Simulation summary

r2SCAN molecular dynamics gives the recoil ejection of Ga from the surface of adsorbate-free GaN(10-10) (kick 25° from the outward normal at a random open azimuth to the Ga atom, which has 3 Ga-N bonds to the surface and lies 0.26 Å below the highest atom, 0.99 nm² cell at 0 K, one trajectory after a recoil of 10.73 eV) a force on gallium directed back towards the surface at 11.44 fs of 3.48 eV/Å, a force on gallium directed back towards the surface at 22.7 fs of 3.35 eV/Å, a force on gallium directed back towards the surface at 35.57 fs of 1.46 eV/Å, a force on gallium directed back towards the surface at 49.97 fs of 1.90 eV/Å, a force on gallium directed back towards the surface at 66.08 fs of 1.50 eV/Å and a force on gallium directed back towards the surface at 85.73 fs of 1.15 eV/Å.